Formula; Case; Method; Remark; Gibbs energy of the product complex relative to the separated reactants (25 °C) [kJ/mol]
reaction in water of the H2PO4⁻ anion with the silicon nitride model compound Si(OH)2F-NHSiH3 to break the Si–N bond; 3 additional explicit water molecules, 1 M etchant, associative mechanism; ωB97M-V/C-PCM//B3LYP-D4; this method missed its lab check; -33.2
Sc-N bond breaking by HF2⁻(aq) in ScN modeled as a ScF2(H2O)-NHSc(OH)2(H2O) cluster; 3 additional explicit water molecules, 1 M etchant, pathway in which the metal first binds the incoming group; PBE0-D3(BJ)/SMD//B3LYP-D4; "this method missed its lab check; includes the metal's uptake of water; the metal may hold too few waters; forms with a further bridge, which can be much lower, were left out"; -177.1
the aqueous cleavage of the Si-N bond of Si(NH2)2(OH)-NH2 (a cluster model of silicon nitride) by two HF; 3 further explicit waters, etchant at 1 mol/L, its parts already together, associative path; LC-ωPBE-D3(BJ)/SMD//B3LYP-D4; this method missed its lab check; -120.3
the aqueous cleavage of the Si-O bond of Si(OH)3-OSi(OH)3 (a cluster model of SiO2) by H3PO4; 1 further explicit water, etchant at 1 mol/L, associative path; PBE0-D3(BJ)/SMD//B3LYP-D4; this method missed its lab check; 11.9
Si-Ge bond breaking by HF2⁻(aq) in SiGe modeled as a Si(OH)2F-GeH3 cluster; 3 additional explicit water molecules, 1 M etchant, associative mechanism; LC-ωPBE-D3(BJ)/SMD//B3LYP-D4; this method missed its lab check; -95.6
silicon-germanium bond oxidation by an aqueous etchant of H2O2 plus HCl in the SiH(OH)2-GeH3 cluster used to model SiGe; stepwise oxidation by 1 molar preassociated etchant with 3 added explicit waters; PBE0-D3(BJ)/SMD//B3LYP-D4; this method missed its lab check; -457.6
Ga-O bond breaking by HF2⁻(aq) in Ga2O3 modeled as a Ga(OH)2(H2O)-OGa(OH)2(H2O) cluster; 3 additional explicit water molecules, 1 M etchant, pathway in which the metal first binds the incoming group; ωB97M-V/C-PCM//B3LYP-D4; "this method missed its lab check; includes the metal's uptake of water; the metal may hold too few waters; forms with a further bridge, which can be much lower, were left out"; -37.2
the aqueous cleavage of the Si-O bond of Si(CH3)(OCH3)(CH2OC(O)(C(CH3)(=CH2)))-OCH3 by acid hydrolysis with H3O⁺; 3 further explicit waters, etchant at 1 mol/L, associative path; ωB97M-V/SMD//B3LYP-D4; this method missed its lab check; 22.9
the aqueous cleavage of the Si-O bond of SiF3-OSi(OH)3 (a cluster model of SiO2) by H3PO4 with H3O⁺; 3 further explicit waters, etchant at 1 mol/L, its parts already together, associative path; ωB97M-V/C-PCM//B3LYP-D4; this method missed its lab check; 42.6
cleavage of the Si–C bond of Si(OH)2F–CH3, a molecular model of a low-κ organosilicate dielectric, by a pair of HF molecules in water; 3 extra explicit H2O, [preassociated etchant] = 1 M, associative mechanism; r2SCAN-D4/SMD//B3LYP-D4; this method missed its lab check; -87.8
the aqueous cleavage of the In-O bond of In(OH)2(H2O)-OIn(OH)2(H2O) (a cluster model of In2O3) by HF2⁻ with NH4⁺; 3 further explicit waters, etchant at 1 mol/L, its parts already together, a path on which the metal first binds the new group; LC-ωPBE-D3(BJ)/SMD//B3LYP-D4; "this method missed its lab check; includes the metal's uptake of water; the metal may hold too few waters; forms with a further bridge, which can be much lower, were left out"; -55.1
aqueous oxidation of the Si-P bond of Si(OH)3-PH2 (a cluster model of phosphorus-doped silicon) by HO2⁻; reactants plus 3 explicit H2O, etchant conc. 1 M, multistep oxidative route; PBE0-D3(BJ)/SMD//B3LYP-D4; this method missed its lab check; -414.2
Ga-N bond breaking by HF2⁻(aq) in GaN modeled as a Ga(OH)F(H2O)-NHGa(OH)2(H2O) cluster; 3 additional explicit water molecules, 1 M etchant, pathway in which the metal first binds the incoming group; LC-ωPBE-D3(BJ)/SMD//B3LYP-D4; "this method missed its lab check; includes the metal's uptake of water; the metal may hold too few waters; forms with a further bridge, which can be much lower, were left out"; -30.8
aqueous cleavage of the Si-Ge bond of Si(OH)2-Ge on an edge of a ten-atom cage cut from silicon and capped with H, as on a (100) face, with Si elsewhere (a cluster model of SiGe) by HF2⁻; 3 additional explicit water molecules, 1 M etchant, associative mechanism; PBE0-D3(BJ)/SMD//B3LYP-D4; this method missed its lab check; -51.8
Si–Si bond scission by HF2⁻ in water for the silicon model cluster Si(SiH3)(OH)2–SiH3; 6 additional explicit water molecules, 1 M etchant, associative mechanism; LC-ωPBE-D3(BJ)/SMD//B3LYP-D4; this method missed its lab check; -94.9
Si–Si bond-breaking reaction between HF2⁻ and Si(OH)3-Si(SiH3)(GeH3)2, a cluster model for SiGe, in water; 3 additional explicit water molecules, 1 M etchant, associative mechanism; PBE0-D3(BJ)/SMD//B3LYP-D4; this method missed its lab check; -76.6
aqueous cleavage of the Al-O bond of Al(OH)2(H2O)-OSi(OH)3 (a cluster model of a silicate of Al) by oxalic acid; 3 additional explicit water molecules, 1 M etchant, pathway in which the metal first binds the incoming group; r2SCAN-D4/SMD//B3LYP-D4; "this method missed its lab check; includes the metal's uptake of water; the metal may hold too few waters; forms with a further bridge, which can be much lower, were left out"; -73.4
Ti–O bond cleavage in Ti(OH)3-OTi(OH)3 (a cluster model of TiO2) by HF in aqueous solution; no added explicit waters, c(etchant) = 1 mol dm⁻³, path starting with coordination of the new group to the metal; ωB97M-V/SMD//B3LYP-D4; "this method missed its lab check; includes the metal's uptake of water; the metal may hold too few waters; forms with a further bridge, which can be much lower, were left out"; -13.2
H3O⁺-assisted hydrolysis of Ge(OH)3–OGe(OH)3 (a cluster mimicking GeO2) at the Ge–O bond in water; 4 additional explicit water molecules, 1 M etchant, associative mechanism; LC-ωPBE-D3(BJ)/SMD//B3LYP-D4; "this method missed its lab check; probably too high, as the hydronium must stay beside the bond"; 34.2
the aqueous cleavage of the Si-Si bond of SiH(OH)-SiH2 in the ring SiH(OH)(SiH2)5 (a cluster model of amorphous silicon) by OH⁻; 3 further explicit waters, etchant at 1 mol/L, associative path; ωB97M-V/C-PCM//B3LYP-D4; this method missed its lab check; -98.2
Si etch reaction in which OH⁻(aq) accompanied by N(CH3)4⁺(aq) cleaves the Si-Si bond of the model cluster Si(SiH3)3-SiH3; 3 extra explicit H2O, [preassociated etchant] = 1 M, associative mechanism; r2SCAN-D4/SMD//B3LYP-D4; this method missed its lab check; -44.5